Within HSE06 on r2SCAN+rVV10 geometries, scandium-doped wurtzite AlN (8.33% of cation sites) ((0001) film at -2% biaxial strain, one quasi-random Al44Sc4N48 cell, uniform polarization reversal through the layered hexagonal structure) (remark: not checked against measurements) is found to have a switching barrier of 542.9 meV per formula unit. boron-doped wurtzite AlN (25% of cation sites) (stress-free, one quasi-random Al36B12N48 cell, uniform polarization reversal through the layered hexagonal structure) was studied in r2SCAN+rVV10 (remark: not checked against measurements), where its switching barrier equals 300.6 meV per formula unit and its energy of the reversed state relative to the start, with the dopants left in place equals -2.3 meV per formula unit. Within r2SCAN+rVV10, polar orthorhombic (Pca21) Hf0.5Zr0.5O2 with Sc on 12.5% of the cation sites and Ta on 12.5% of the cation sites (stress-free, one quasi-random Hf12Zr12Sc4Ta4O64 cell, uniform polarization reversal through the tetragonal structure) (remark: not checked against measurements) is found to have a switching barrier of 69.0 meV per formula unit, an energy of the reversed state relative to the start, with the dopants left in place of -1.3 meV per formula unit and a spontaneous polarization (half the charge switched along c) of 54.3 μC/cm². Within DFT-r2SCAN, hexagonal wurtzite ZnO containing magnesium on 50% of cation sites, arranged as whole columns along [0001] (stress-free, Zn24Mg24O48 cell, lowest unconstrained path found for polarization reversal in 48 formula units) (remark: not checked against measurements; its saddle is one of uniform reversal) is found to have a switching barrier of 44.3 meV per formula unit. Within DFT-PBEsol, polar orthorhombic (Pca21) HfO2 with Ce on 12.5% of the cation sites (stress-free, one quasi-random Hf28Ce4O64 cell, uniform polarization reversal with oxygen crossing the cation planes, through Pbcm) (remark: not checked against measurements) is found to have a switching barrier of 163.8 meV per formula unit, an energy of the reversed state relative to the start, with the dopants left in place of -0.3 meV per formula unit and a spontaneous polarization (half the charge switched along c) of 71.4 μC/cm². polar orthorhombic (Pca21) ZrO2 with Sr on 6.25% of the cation sites and compensating vacancies on 3.12% of the O sites, with the dopants filling adjacent cation planes in turn, normal to the polar phase's b axis (stress-free, Zr30Sr2O62 cell, uniform polarization reversal with oxygen crossing the cation planes, through Pbcm) was studied in DFT-PBEsol (remark: not checked against measurements), where its switching barrier equals 166.0 meV per formula unit, its energy of the reversed state relative to the start, with the dopants left in place equals -0.1 meV per formula unit and its spontaneous polarization (half the charge switched along c) equals 63.5 μC/cm². the polar Pca2₁ phase of Hf0.5Zr0.5O2 with 3.12 cat.% Ta and N on 1.56% of anion sites (stress-free, one quasi-random Zr16Hf15TaO63N cell, uniform polarization reversal with oxygen crossing the cation planes, through Pbcm) was studied in DFT-PBEsol (remark: not checked against measurements), where its switching barrier equals 146.9 meV per formula unit, its energy of the reversed state relative to the start, with the dopants left in place equals 3.7 meV per formula unit and its spontaneous polarization (half the charge switched along c) equals 66.9 μC/cm². polar orthorhombic (Pca21) Hf0.5Zr0.5O2 with Ga on 3.12% of the cation sites and Ta on 3.12% of the cation sites (stress-free, one quasi-random Hf15Zr15GaTaO64 cell, uniform polarization reversal through the tetragonal structure) was studied in r2SCAN+rVV10 (remark: not checked against measurements), where its switching barrier equals 46.3 meV per formula unit, its energy of the reversed state relative to the start, with the dopants left in place equals 0.6 meV per formula unit and its spontaneous polarization (half the charge switched along c) equals 51.8 μC/cm². Within HSE06 on r2SCAN+rVV10 geometries, orthorhombic Pca2₁ Hf0.5Zr0.5O2 ((001) film at +2% biaxial strain, one quasi-random Hf16Zr16O64 cell, uniform polarization reversal through the tetragonal structure) (remark: not checked against measurements; the tetragonal structure is no minimum here, so the path may pass by others) is found to have a switching barrier of 61.8 meV per formula unit. polar orthorhombic (Pca21) HfO2 with Zr on 75% of the cation sites, with the dopants filling adjacent cation planes in turn, normal to the polar phase's a axis (stress-free, Zr24Hf8O64 cell, uniform polarization reversal with the polar and spacer layers swapping roles) was studied in HSE06 on r2SCAN+rVV10 geometries (remark: not checked against measurements; may be too low, as this method's own top may lie elsewhere; another path to the same state is lower), where its switching barrier equals 51.4 meV per formula unit. polar orthorhombic (Pca21) ZrO2 with Ca on 3.12% of the cation sites and compensating vacancies on 1.56% of the O sites (stress-free, one quasi-random Zr31CaO63 cell, lowest unconstrained path found for polarization reversal in 32 formula units) was studied in DFT (LDA) (remark: not checked against measurements), where its switching barrier equals 19.9 meV per formula unit. Within DFT-r2SCAN, wurtzite-type ZnO with sodium substituted on 25% and gallium on 25% of the cation sites (stress-free, one quasi-random Zn24Na12Ga12O48 cell, lowest unconstrained path found for polarization reversal in 48 formula units) (remark: not checked against measurements) is found to have a switching barrier of 32.1 meV per formula unit. ZrO2:Y (Pca2₁, 6.25% cation-site substitution, 1.56% of O sites vacant for charge balance) ((111) film at -1% biaxial strain, one quasi-random Zr30Y2O63 cell, uniform polarization reversal through the tetragonal structure) was studied in r2SCAN+rVV10 (remark: not checked against measurements), where its switching barrier equals 32.4 meV per formula unit, its energy of the reversed state relative to the start, with the dopants left in place equals 15.5 meV per formula unit, its spontaneous polarization (half the charge switched along c) equals 49.7 μC/cm² and its spontaneous polarization (normal to the film) equals 29.2 μC/cm². Within HSE06 on r2SCAN+rVV10 geometries, ZrO2:Nd (Pca2₁, 6.25% cation-site substitution, 1.56% of O sites vacant for charge balance) (stress-free, one quasi-random Zr30Nd2O63 cell, uniform polarization reversal with oxygen crossing the cation planes, through Pbcm) (remark: not checked against measurements) is found to have a switching barrier of 154.6 meV per formula unit. HfO2:Ni (Pca2₁, 3.12% cation-site substitution, 1.56% of O sites vacant for charge balance) (stress-free, one quasi-random Hf31NiO63 cell, uniform polarization reversal through the tetragonal structure) was studied in r2SCAN+rVV10 (remark: not checked against measurements; the tetragonal structure is distorted), where its switching barrier equals 72.2 meV per formula unit, its energy of the reversed state relative to the start, with the dopants left in place equals 19.7 meV per formula unit and its spontaneous polarization (half the charge switched along c) equals 50.2 μC/cm². wurtzite Al0.67Sc0.33N with Ca on 6.25% of the cation sites and compensating vacancies on 2.08% of the N sites (stress-free, one quasi-random Al29Sc16Ca3N47 cell, uniform polarization reversal through the layered hexagonal structure) was studied in DFT-PBEsol (remark: not checked against measurements), where its switching barrier equals 46.5 meV per formula unit, its energy of the reversed state relative to the start, with the dopants left in place equals 22.9 meV per formula unit and its spontaneous polarization (half the charge switched along c) equals 91.0 μC/cm².